amorphous 39HfO2–39ZrO2–22TiO2 (mol%) by r²SCAN (remark: a learned potential made the glass) => total dielectric constant (electronic + ionic) 22.8
a-Ge15Se77Te8 by r2SCAN with HSE06's shift (remark: a learned potential made the glass; this method failed a lab check: Tauc gap, between like materials) => theoretical Tauc gap 1.42 eV
a-C45H45B10 (2.194 g/cc) by r2SCAN+rVV10 (remark: a learned potential made the glass) => Young's modulus E 256 GPa, mean coordination 3.92, bond length (mean) 1.541 angstrom, formation energy per atom (E_form) 0.209 eV atom⁻¹, P 23 GPa
amorphous 82SiO2–12MgO–6GeO2 (mol%) by r2SCAN with HSE06's shift (remark: a learned potential made the glass) => theoretical Tauc gap 6.04 eV, n (λ = 633 nm) 1.504
amorphous Hf57Mg43 oxide by r²SCAN (remark: a learned potential made the glass) => total dielectric constant (electronic + ionic) 16.0
a-As12Ge8Se80 by r2SCAN+rVV10 (remark: a learned potential made the glass) => mass density ρ_m 4.266 g/cc, Young's modulus E 13.6 GPa, mean coordination 2.28, bond length (mean) 2.388 angstrom, formation energy per atom (E_form) -0.0168 eV atom⁻¹
a-Sb20Si16Se64 by r2SCAN with HSE06's shift (remark: a learned potential made the glass) => n (λ = 1550 nm) 2.659
amorphous 33.3In2O3–46.7ZnO–13.3SnO2–6.7ZrO2 (mol%) by r²SCAN (remark: a learned potential made the glass) => total dielectric constant (electronic + ionic) 15.5